Calculated properties

Crystal, Theory, Remark, Mean Born effective charge (BEC) on aluminum atoms [e], Mean Born effective charge (BEC) on hafnium atoms [e], Mean Born effective charge (BEC) on oxygen atoms [e], Mean Born effective charge (BEC) on zirconium atoms [e]
"amorphous Al–Hf–Zr–O (19.8 at.% Al, 11.7 at.% Hf, 5.1 at.% Zr and 63.4 at.% O)", r²SCAN+rVV10, a learned potential made the glass, 2.93, 4.79, -2.20, 4.88